Simulation summary

Task: estimate the B3LYP-D4/C-PCM result for the fourth transition state in the aqueous cleavage of the Si-O bond of SiF3-OPO(OH)2 (a cluster model of phosphosilicate glass) by HF2⁻ (3 further explicit waters, etchant at 1 mol/L, associative path; at this point: Si-O breaks and H transfer).
Answer: Si–O distance to the leaving group 1.711 Å and imaginary frequency magnitude 91 cm⁻¹

Task: estimate the ωB97M-V/SMD//B3LYP-D4 result for the transition state in the aqueous cleavage of the Hf-O bond of Hf(OH)3-OAl(OH)2(H2O) (a cluster model of doped or mixed HfO2) by OH⁻ (3 further explicit waters, etchant at 1 mol/L, hydrolysis; at this point: Hf-O breaks).
Answer: Wiberg bond order between the central Hf and the leaving O 0.07, q<sub>IAO</sub>(central Hf) 1.76 e and q<sub>IAO</sub>(leaving O) -0.93 e

Task: estimate the HSE06 on r2SCAN+rVV10 geometries result for wurtzite AlN with Mg on 8.33% of the cation sites and Ta on 4.17% of the cation sites (stress-free, one quasi-random Al42Mg4Ta2N48 cell, lowest unconstrained path found for polarization reversal in 48 formula units) (remark: not checked against measurements).
Answer: polarisation switching barrier 80.1 meV per formula unit

Task: estimate the ωB97M-V without VV10//ωB97X-D3(BJ) result for gaseous IMe (name: 1,3-dimethylimidazol-2-ylidene).
Answer: magnitude of the dipole moment 2.50 D and α<sub>iso</sub> (static, electronic) 11.6 Å^3

Q: What does PBEsol on r2SCAN geometries give for slip by 1/2[1-10] on (111) in TiAl (titanium aluminide) in P4/mmm (under 3% tensile strain along the plane's normal, counting the work against that constant stress) (remark: not checked against measurements)?
A: The unstable stacking-fault energy, also relaxed sideways is 480 mJ/m².

Q: What does BEEF-vdW + harmonic transition-state theory on rescaled rev-vdW-DF2 geometries and vibrations give for migration of the O atom from a deeper site toward the Si-terminated (011) surface of IrSi (axes b < a < c, 1.3 O atoms/nm², from its most stable site 2.15 to 4.3 Å deep to that up to 2.15 Å deep) (remark: not checked against measurements; a whole plane shifted sideways, so it may depend on the slab's size)?
A: The log₁₀ rate constant (s⁻¹) at 200 °C is 8.2, the log₁₀ rate constant (s⁻¹) at 300 °C is 9.0 and the log₁₀ rate constant (s⁻¹) at 400 °C is 9.6.

Q: What does r2SCAN give for monoclinic (P21/c) HfO2 with Mg on 6.25% of the cation sites and compensating vacancies on 3.12% of the O sites (clamped to the polar phase's (001) plane at +2% biaxial strain, in its own lowest orientation, one quasi-random Hf30Mg2O62 cell) (remark: not checked against measurements)?
A: The shortest pseudocubic lattice parameter is 5.119 Å, the intermediate-length cell edge in the pseudocubic setting is 5.135 Å and the length of the longest pseudocubic cell edge is 5.324 Å.

Q: What does RPBE + transition-state theory with a kT/h prefactor give for an O vacancy near the interface of SiO2 on Si0.5Ge0.5(001) strained to Si (0.9 Å into the Si0.5Ge0.5 from interface 1, total charge 0, reaction: Si-Si + H2 → Si-H + H-Si) (remark: one path at one site in one model; not checked against measurements)?
A: The base-10 logarithm of the reverse rate constant (s⁻¹) including zero-point energy at 125 °C is -8.5 and the base-10 logarithm of the reverse rate constant (s⁻¹) including zero-point energy at 400 °C is 0.5.